Computed values

Crystal, Case, Theory, Remark, Result
amorphous In-Ga-Zn oxide (In:Ga:Zn = 2:1:3), "Zn atom (bonded to 4 O; 3.93 Å from the defect) at an O vacancy (charge +2; the missing O was bonded to 1 In, 1 Ga and 2 Zn; nearest metals Zn at 2.1 Å, Zn at 2.2 Å, In at 2.4 Å, Ga at 2.5 Å and In at 3.0 Å)", HSE06 on r2SCAN geometries, "such values missed their lab check; a learned potential made the glass; the sign means little, as η is near 1", zinc-67 quadrupolar coupling C_Q -9.0 MHz
amorphous In-Ga-Zn-O (In:Ga:Zn = 1:1:4), "Zn atom (bonded to 4 O at 1.89 to 2.02 Å), non-defective cell, melt-quench realization 1", LAK on r2SCAN geometries, such values missed their lab check; a learned potential made the glass, zinc-67 quadrupolar coupling C_Q -17.5 MHz
amorphous In-Ga-Zn-O (In:Ga:Zn = 1:3:2), "Zn atom (with a share of the trapped electrons; neighbours O at 1.93, 2.00 and 2.07 Å; nearest metal Ga at 2.33 Å; 2.52 Å from the defect) at interstitial H (charge -1; as a hydroxyl; nearest metals Ga at 2.5 Å, Zn at 2.5 Å, Ga at 2.6 Å, In at 3.0 Å and Zn at 3.4 Å)", HSE06 on r2SCAN geometries, "such values missed their lab check; a learned potential made the glass; metals trap two of the electrons, and in HSE06 such forms are almost never as stable as charge +1", zinc-67 quadrupolar coupling C_Q -19.4 MHz; electric field gradient asymmetry parameter 0.76
amorphous In-Ga-Zn oxide (In:Ga:Zn = 1:3:6), "Zn atom (bonded to 4 O; 2.54 Å from the defect) at interstitial H (charge +1; as a hydroxyl; nearest metals Zn at 2.5 Å, Zn at 2.7 Å, In at 2.7 Å, Zn at 2.7 Å and Ga at 2.8 Å)", LAK on r2SCAN geometries, such values missed their lab check; a learned potential made the glass; includes a lasting rearrangement of the glass, zinc-67 quadrupolar coupling C_Q 23.7 MHz
amorphous GaZnO_x (Ga/Zn = 1/5), "Zn atom (with a share of the trapped electrons; neighbours O at 1.88 and 2.07 Å; nearest metal Zn at 2.54 Å; 4.51 Å from the defect) at interstitial H (charge -1; as a hydroxyl; nearest metals Zn at 2.4 Å, Zn at 2.4 Å, Zn at 2.6 Å, Zn at 2.6 Å and Zn at 3.3 Å)", HSE06 on r2SCAN geometries, "such values missed their lab check; a learned potential made the glass; it may ionize in a larger cell; metals trap two of the electrons, and in HSE06 such forms are almost never as stable as charge +1; includes a lasting rearrangement of the glass; the sign means little, as η is near 1", zinc-67 quadrupolar coupling C_Q 40.4 MHz; electric field gradient asymmetry parameter 0.93
reduced-density amorphous InGaZnO4 (ρ = 5.24 g cm⁻³), "Zn atom (bonded to 3 O at 1.86 to 1.93 Å), non-defective cell, melt-quench realization 1", r²SCAN, such values missed their lab check; a learned potential made the glass, zinc-67 quadrupolar coupling C_Q 50.1 MHz; electric field gradient asymmetry parameter 0.44
amorphous In-Ga-Zn oxide (In:Ga:Zn = 5:1:6), "Zn atom (bonded to 5 O at 1.96 to 2.40 Å), defect-free, quenched sample 1", r²SCAN, such values missed their lab check; a learned potential made the glass, zinc-67 quadrupolar coupling C_Q -16.8 MHz; electric field gradient asymmetry parameter 0.84
amorphous In-Ga-Zn-O (In:Ga:Zn = 3:1:2), "Zn atom (bonded to 4 O; to 5 O without the defect; 3.85 Å from the defect) at an O vacancy holding two H (charge 0; as two H on metals; the missing O was bonded to 2 In, 1 Ga and 1 Zn; nearest metals In at 2.1 Å, In at 2.1 Å, Ga at 2.3 Å, Zn at 2.8 Å and Ga at 3.3 Å)", HSE06 on r2SCAN geometries, such values missed their lab check; a learned potential made the glass; includes a lasting rearrangement of the glass, zinc-67 quadrupolar coupling C_Q -23.6 MHz
amorphous In-Ga-Zn oxide (In:Ga:Zn = 4:2:3), "Zn atom (bonded to 4 O; 2.66 Å from the defect) at an O vacancy holding one H (charge -1; as H on metal; the missing O was bonded to 2 In and 1 Ga; nearest metals Ga at 1.7 Å, In at 2.1 Å, Zn at 2.7 Å, In at 3.4 Å and Zn at 3.5 Å)", r²SCAN, "such values missed their lab check; a learned potential made the glass; it may ionize in a larger cell; metals trap two of the electrons, and in HSE06 such forms are almost never as stable as charge +1; includes a lasting rearrangement of the glass", zinc-67 quadrupolar coupling C_Q 23.7 MHz; electric field gradient asymmetry parameter 0.63
amorphous In-Zn oxide (In:Zn = 1:1), "Zn atom (bonded to 4 O; 3.52 Å from the defect) at an O vacancy holding one H (charge +1; as H on metal; the missing O was bonded to 1 In and 3 Zn; nearest metals Zn at 1.7 Å, In at 2.2 Å, Zn at 2.4 Å, Zn at 2.5 Å and In at 3.3 Å)", r²SCAN, such values missed their lab check; a learned potential made the glass, zinc-67 quadrupolar coupling C_Q 21.8 MHz; electric field gradient asymmetry parameter 0.70
amorphous In-Ga-Zn-O (In:Ga:Zn = 2:1:1), "Zn atom (bonded to 4 O; 3.05 Å from the defect) at an O vacancy holding one H (charge -1; as H on metal; the missing O was bonded to 3 In and 1 Zn; nearest metals In at 2.0 Å, In at 2.1 Å, Zn at 2.3 Å, In at 2.5 Å and Zn at 3.3 Å)", LAK on r2SCAN geometries, "such values missed their lab check; a learned potential made the glass; it may ionize in a larger cell; metals trap two of the electrons, and in HSE06 such forms are almost never as stable as charge +1; includes a lasting rearrangement of the glass", zinc-67 quadrupolar coupling C_Q 24.0 MHz
amorphous InZnO_x (In/Zn = 1/2), "Zn atom (bonded to 4 O; to 5 O without the defect; 2.41 Å from the defect) at an O vacancy (charge +2; the missing O was bonded to 3 In and 2 Zn; nearest metals Zn at 2.2 Å, In at 2.4 Å, In at 2.4 Å, Zn at 2.4 Å and In at 2.6 Å)", HSE06 on r2SCAN geometries, such values missed their lab check; a learned potential made the glass, zinc-67 quadrupolar coupling C_Q 20.5 MHz
amorphous InZnO_x (In/Zn = 1/3), "Zn atom (bonded to 4 O; 3.08 Å from the defect) at an O vacancy holding one H (charge +1; as H on metal; the missing O was bonded to 1 In and 3 Zn; nearest metals Zn at 1.9 Å, Zn at 2.0 Å, In at 2.3 Å, Zn at 2.4 Å and Zn at 3.1 Å)", HSE06 on r2SCAN geometries, such values missed their lab check; a learned potential made the glass, zinc-67 quadrupolar coupling C_Q 11.9 MHz
amorphous In-Ga-Zn-O (In:Ga:Zn = 1:1:2), "Zn atom (neighbours O at 1.89, 1.90 and 2.06 Å; H at 1.71 Å; nearest metal Zn at 3.08 Å; 1.71 Å from the defect) at an O vacancy holding one H (charge +1; as H on metal; the missing O was bonded to 2 In and 2 Zn; nearest metals Zn at 1.8 Å, In at 2.1 Å, In at 2.3 Å, Zn at 2.5 Å and In at 3.1 Å)", LAK on r2SCAN geometries, "such values missed their lab check; a learned potential made the glass; the sign means little, as η is near 1", zinc-67 quadrupolar coupling C_Q 23.8 MHz; electric field gradient asymmetry parameter 0.90
amorphous In-Ga-Zn-O (In:Ga:Zn = 1:2:1), "Zn atom (bonded to 4 O at 1.91 to 2.10 Å), non-defective cell, melt-quench realization 2", r²SCAN, such values missed their lab check; a learned potential made the glass, zinc-67 quadrupolar coupling C_Q 19.9 MHz; electric field gradient asymmetry parameter 0.75
amorphous GaZnO_x (Ga/Zn = 2/1), "Zn atom (bonded to 4 O; 3.41 Å from the defect) at an O vacancy holding one H (charge -1; as H on metal; the missing O was bonded to 2 Ga and 2 Zn; nearest metals Ga at 1.1 Å, Ga at 1.7 Å, Zn at 2.5 Å, Ga at 3.2 Å and Zn at 3.4 Å)", HSE06 on r2SCAN geometries, "such values missed their lab check; a learned potential made the glass; metals trap two of the electrons, and in HSE06 such forms are almost never as stable as charge +1; includes a lasting rearrangement of the glass", zinc-67 quadrupolar coupling C_Q -31.5 MHz